Calculated properties

## CdNa₃Sr₃ (Imm2)
r2SCAN results
magnetization M: 0.00 μ_B/atom

## GeNTi₂ (P6₃/mmc), double counting: following, bands: r2scan, kelvin: 600, wavelength: 5000
r2SCAN+DMFT at 600 K with no U on the anions results
PM-phase bandgap Eg in the DMFT calculation of optical spectra: 0.0 eV
DMFT reflectance at 5000 nm: 93 %
DMFT absorption coefficient at 5000 nm: 48.5 per μm
conductivity spectral weight from 0 to 0.5 eV in DMFT, normalised to its band-theory value: 96 %
share of incident solar energy absorbed by a flat surface in DMFT: 39.2 %
visible light transmittance of a 10 nm metal film (DMFT): 26 %

## MgZr8 (C2/m)
r2SCAN results
G: 40 GPa
elastic modulus: 105 GPa

## AsSbSe₃ (P2₁/c)
HSE06 results
computed band gap: 1.76 eV

## 10H-SiC (P3m1)
HSE06 results
formation enthalpy: -0.28 eV/atom
lab value: SiC (phase not stated): formation enthalpy -65.3 kJ/mol (298 K, marked uncertain)

## FeO₆V₂ (C2/m)
r2SCAN+U, with HSE06's ε∞ results
static dielectric constant ε0: 14.8

## (110)-oriented Ga₇InO₁₂ surface (P1̄)
r2SCAN results
E_surf: 0.61 J m⁻²

## AlPSZn (R3m), no spin
r2SCAN results
computed smallest direct band-gap energy Eg,dir: 2.39 eV

## Pb₃SnTe₄ (P4/mmm)
r2SCAN+rVV10 results
compression modulus: 45 GPa

## CaSe₈V₄ (F4̄3m)
time-dependent r2SCAN results
main EELS peak energy (TDDFT): 19.3 eV

## GdO₄V₂ (Pnma)
HSE06 results
formation enthalpy: -2.95 eV/atom

## fcc copper
Meep, on r2SCAN+rVV10 results
wire-grid polarizer extinction ratio at 193 nm: 10.3 dB
wire-grid polarizer transmittance at 193 nm: 24 %

## h-yttrium indium oxide
r2SCAN, of the electrons alone, at long wavelengths results
RI: 2.013
refractive index anisotropy (Δn): 0.028

## Gd3AlO6 (P-1)
r2SCAN results
G: 64 GPa
elastic modulus: 167 GPa

## AuK₂P (Cmcm)
PBEsol, with HSE06's band energies results
acoustic phonon contribution to electron resistivity (to the nearest 5%): 0.00 %
electron momentum scattering time: 16 fs
electron mobility μe along the most favorable axis, from full electron–phonon matrix elements: 150 cm²/(V s)
absolute value of the Seebeck coefficient S at n = 10¹⁸ cm⁻³ (n-type, same model): 370 μV K⁻¹
n-type density-of-states effective mass from HSE06 bands: 0.40 m₀
n-type weighted mobility μn(md*/m0)^(3/2): 22 cm²/(V s)

## Hg₄Se₅Zn (R3m)
r2SCAN results
theoretical density: 7.46 g cm⁻³
energy above the lowest-energy combination of other phases: 26 meV atom⁻¹
E_coh: 1.95 eV/atom
N(EF): 0.00 per eV per atom

## GeIn₂Te₆ (C2/c)
r2SCAN+rVV10 results
theoretical density: 5.23 g cm⁻³
energy above the lowest-energy combination of other phases: 119 meV atom⁻¹
E_coh: 2.86 eV/atom

## In6WO12 (R-3)
HSEsol results
computed band gap: 3.83 eV

## Al₂GaN₃ (Cmc2₁), temperature: 600, bands: hse06, carriers: holes, doping: 19
AMSET without the carriers' screening of phonons (r2SCAN's bands fitted to HSE06's, with spin-orbit coupling) results
AMSET hole drift mobility at T = 600 K: 8 cm²/(V s)
hole drift mobility along the second-best axis at T = 600 K from AMSET: 4 cm²/(V s)
fraction of hole scattering due to polar phonons in the pure crystal at 600 K: 86 %
intrinsic hole–polar-phonon scattering rate at 600 K: 120.7 per ps
AMSET carrier mobility at a p-type doping level of 10¹⁹ cm⁻³ and T = 600 K: 6 cm²/(V s)
σ (p = 10¹⁹ cm⁻³, 600 K, AMSET): 9 S/cm

## Ag₄Ge₂Sr (Cmmm)
r2SCAN results
compression modulus: 73 GPa

## B₂Co₃Sm (P6/mmm)
PBEsol results
G: 125 GPa
elastic modulus: 315 GPa

## KOsO3 (Pm-3m)
r2SCAN results
largest atom-resolved magnetic moment: 0.98 Bohr magnetons
saturation magnetization: 0.00 T

## La₂Th₃ (R3̄m)
r2SCAN+rVV10 results
V/N: 32.8 Å³ per atom

## Li3FeV4O12 (P1), temperature: 300
HSE06 results
remark: without scattering by spins
lattice contribution to the thermal conductivity at 300 K, maximum over all directions (Boltzmann transport, HSE06): 2.52 W/m-K
mean lattice contribution to the thermal conductivity at 300 K with all elements monoisotopic (Boltzmann equation, HSE06): 2.06 W/m-K
phonon thermal conductivity along a at 300 K from the BTE with HSE06 force constants: 2.50 W/m-K
κ_lat along the b axis at 300 K from the phonon Boltzmann equation in HSE06: 1.89 W/m-K
lattice part of the thermal conductivity parallel to c at 300 K (Boltzmann transport theory, HSE06 hybrid DFT): 1.95 W/m-K